DFT results

According to MACE-MPA-0 (machine-learned potential), CaPbHfNbO6 in P4/nmm, tetragonal has a formation energy of -2.74 eV/atom. According to HSE03+SOC, Mg4Hg2STe5 in P3m1 has a computed band gap of 0.00 eV. Measurements on unstrained Bi2O3 (β, tetragonal, P-421c) find a band gap of 2.58 eV. According to HSE06 hybrid DFT, epsilon-bismuth sesquioxide ((001)-plane biaxial strain: -1.2%) has a computed smallest direct gap of 3.237 eV. According to DFT (PBEsol), LiNbIrAl in F-43m, cubic has a volume of 14.3 Å³/atom. According to r2SCAN+D3(BJ), C4H8N10O8 in P-1, triclinic ((001)-plane biaxial strain: +3%, cell clamped out of plane) has an energy relative to the unstrained cell of 2.529 meV/atom and a mean in-plane stress, positive in tension of 1.293 GPa. At the DFT (PBEsol) level, ScCrFe2C in P4/mmm, tetragonal (remark: without LO-TO splitting) shows a highest zone-center phonon frequency of 684 cm-1. According to r2SCAN+SOC, Be8HfTa3 in Fmmm, orthorhombic has a density of states within about 0.4 eV of the Fermi level of 0.332 states/eV per atom. At the r2SCAN meta-GGA level, SrMg2Sb2O8 in P-3, trigonal shows a mean electron effective mass of 0.48 m_e.